Simulation summary

PBE0-D3(BJ)//ωB97X-D3(BJ) run on gas-phase ion-pair formation e⁻ + AsEt → As⁻ + C2H5⁺ + e⁻ (remark: not checked against measurements) finished: thermodynamic threshold energy at 0 K = 9.64 eV
r2SCAN+rVV10 run on polar Pca2₁ phase of Hf0.5Zr0.5O2 with 3.12 cat.% Ca and compensating vacancies on 1.56% of O sites, (111) film, +2% epitaxial strain, one Zr16Hf15CaO63 SQS supercell finished: density ρ = 7.816 g/cc, ω_eff of the polar phonons = 280 cm⁻¹